| formula | case | method | remark | energy difference ΔE with respect to the R3m phase [meV per atom] |
|---|---|---|---|---|
| 4H-SiC | started as P63mc (form 1) | PBE | doubtful: it includes the strain energy of another functional's geometry | -0.21 |